compound & space group & theory & result \\
\hline
C12HNF10 & C2 & r2SCAN+rVV10 & occupation n_2p per C atom 2.2; centre of gravity of the occupied C 2p states with respect to the top of the valence band -6.25 eV; occupation n_1s per H atom 0.4; centre of gravity of the occupied H 1s states with respect to the top of the valence band -8.42 eV; occupation n_2p per N atom 3.5; centre of gravity of the occupied N 2p states with respect to the top of the valence band -6.02 eV \\
barium scandium phosphide Ba$_{3}$ScP$_{3}$ & P2$_{1}$/c & r2SCAN+rVV10 shifted to the HSE06 gap & refractive index at 33° from [001] at a wavelength of 589 nm 3.17; refractive index at 589 nm for light polarized at 39° to a 3.46; refractive index n$_{b}$ at 589 nm 3.72 \\
K$_{2}$CuGeBr$_{5}$ & Cmc2$_{1}$ & r2SCAN+rVV10 & calculated minimum vertical gap between the valence and conduction bands 1.34 eV \\
iridium sulfide Ir$_{2}$S$_{3}$ & R$\bar{3}$c & r²SCAN & volume 16 Å³/atom \\
La3Ga4Si6 & P-3m1 & r²SCAN & absorptive part ε$_{2}$ of the interband dielectric function averaged from 800 to 2500 nm 31 \\
MgTi3S6 & P-3m1 & r2SCAN+rVV10 & ⟨q$_{Bader}$⟩(Mg) 1.70 e; ⟨q$_{Bader}$⟩(Ti) 1.75 e; ⟨q$_{Bader}$⟩(S) -1.16 e \\
lanthanum palladium germanide La$_{3}$Pd$_{2}$Ge$_{7}$ & P2/m & r²SCAN & EFG tensor eigenvalue V$_{zz}$ for Pd -1.45 ×10²¹ V/m²; Pd-site field-gradient asymmetry parameter 0.87; Pd quadrupolar coupling magnitude 23.1 MHz; Pd NQR frequency ν$_{NQR}$ (highest line) 6.24 MHz \\
LaMg$_{9}$Pt$_{2}$ intermetallic & I4$_{1}$/amd & r²SCAN & L* value 85; CIELAB a* 0.00; color parameter b* 6; chroma in the CIE L*a*b* colour space 6 \\
SrBi2S4 & Cmcm & r2SCAN+rVV10 & electron effective mass 0.28 m_e \\
Li2CrCl4 & C2/m & r2SCAN+U & average Bader volume of Li 3.8 Å³; average Bader volume of Cr 11.4 Å³; average Bader volume of Cl 29.8 Å³ \\
nickel zinc germanide Ni$_{6}$Zn$_{2}$Ge & P$\bar{6}$2m & r²SCAN & average Bader volume of Ni 11.4 Å³; average Bader volume of Zn 11.0 Å³; average Bader volume of Ge 12.0 Å³ \\
barium calcium lanthanum telluride BaCaLa$_{2}$Te$_{4}$ & P2/m & r2SCAN+rVV10 & nearest-neighbour La–Te distance 3.21 Å; nearest-neighbour Ca–Te distance 3.25 Å; nearest-neighbour Ba–Te distance 3.36 Å \\